Simulation summary

- ScAgCaTe3 (C2/m): r²SCAN+rVV10 ΔE_f -1.20 eV per atom
- FeCu3 (P4/mmm): DFT (r2SCAN) Drude plasma frequency 5.32 eV, root-mean-square Fermi velocity 5.34 ×10⁵ m/s, ρ_0 × λ 9.87 ×10⁻¹⁶ Ω m², smallest principal plasma frequency 4.56 eV, maximum plasma frequency 5.66 eV, ρ × λ (best axis) 8.48 ×10⁻¹⁶ Ω m²